Task: estimate the r²SCAN result for CaCoPdSi2 in I-4m2.
Answer: abs(C_Q) for Co 15.4 MHz, highest nuclear quadrupole resonance frequency of cobalt 3.30 MHz, Pd-site V_zz 1.69 ×10²¹ V/m², EFG asymmetry parameter η at the Pd site 0.02, abs(C_Q) for Pd 27.0 MHz and highest nuclear quadrupole resonance frequency of palladium 8.11 MHz

Task: estimate the r2SCAN+U result for TaVO4 in P2/c.
Answer: abs(C_Q) for V 10.1 MHz and highest nuclear quadrupole resonance frequency of vanadium 2.15 MHz